DFT results

Q: What does MACE-MPA-0 (machine-learned potential) give for Zr2GeSi3N8 (Pm)?
A: The bulk modulus is 113 GPa.

Task: estimate the PET-OMAD-S (machine-learned potential) result for ZnSiN₂ (zinc silicon nitride) (R3m, No. 160).
Answer: bulk modulus 181 GPa

Q: What does PBEsol give for RbWN₂F (P4/mmm, No. 123)?
A: The bulk modulus is 165 GPa.

Q: What does bond-order (force field) give for Cd4TeSe3 (P-43m)?
A: The bulk modulus is 42 GPa.

Q: What does SevenNet-l3i5 (machine-learned potential) give for Co₂Ir₇Ag₂Cu (Pm, No. 6)?
A: The bulk modulus is 187 GPa.

Q: What does Stillinger-Weber (force field) give for Zn₅S₄Se (Imm2, No. 44)?
A: The bulk modulus is 82 GPa.

Task: estimate the PET-OMAD-S (machine-learned potential) result for Zn₄Cd₄S₄Se₃Te (Pm, No. 6).
Answer: bulk modulus 59 GPa

Task: estimate the PBEsol result for PtPb₄ (Ccce, No. 68).
Answer: bulk modulus 54 GPa

Q: What does PBE give for Zn₃SSeTe (P3m1, No. 156)?
A: The bulk modulus is 55 GPa.

Task: estimate the PET-OMat-S (machine-learned potential) result for HfNbW₄Zr₂Si₈ (Pm, No. 6).
Answer: bulk modulus 182 GPa

Q: What does MACE-MPA-0 (machine-learned potential) give for PdPt₃Se₈ (R-3, No. 148)?
A: The bulk modulus is 88 GPa.

Task: estimate the SevenNet-0 (machine-learned potential) result for RbNa3Li4O4 (Pm).
Answer: bulk modulus 25 GPa

Q: What does PBE give for InGa₂Al₃P₆ (Cm, No. 8)?
A: The bulk modulus is 77 GPa.

Q: What does MACE-MPA-0 (machine-learned potential) give for Ti₂Cu₁₂AlNi (Fmm2, No. 42)?
A: The bulk modulus is 138 GPa.

Task: estimate the SevenNet-0 (machine-learned potential) result for GaAlAsSb (R3m, No. 160).
Answer: bulk modulus 49 GPa

Task: estimate the PBEsol result for GaAl3Sb2As2 (Pm).
Answer: bulk modulus 61 GPa

Task: estimate the MACE-MPA-0 (machine-learned potential) result for MgInPO₅ (P2₁/c, No. 14).
Answer: bulk modulus 59 GPa

Task: estimate the PBE result for Ba₂FeTaO₆ (barium iron tantalate) (P4/mmm, No. 123).
Answer: bulk modulus 135 GPa

Q: What does PET-OMat-S (machine-learned potential) give for Na4MoWO8 (F-43m)?
A: The bulk modulus is 52 GPa.

Task: estimate the PET-OMAD-S+D3(BJ) (machine-learned potential) result for MoSeTe (Pmma, No. 51).
Answer: bulk modulus 68 GPa

Task: estimate the MACE-MPA-0 (machine-learned potential) result for Cd₃SSeTe (Imm2, No. 44).
Answer: bulk modulus 41 GPa

Task: estimate the revPBE result for Li₃InCo₂O₆ (C2/m, No. 12).
Answer: bulk modulus 112 GPa

Task: estimate the PBE+D3(BJ) result for Zn2PBr (P3m1).
Answer: bulk modulus 37 GPa

Q: What does PET-MAD-S 1.6 (machine-learned potential) give for CaGa₂GeTe (P6₃mc, No. 186)?
A: The bulk modulus is 46 GPa.